NaCl-type NaH, +2% biaxial strain in the (001) plane, other dimensions held | LDA | lowest optical phonon at the zone centre (negative if imaginary): 495.4 cm⁻¹ | mean electronic relative permittivity: 3.336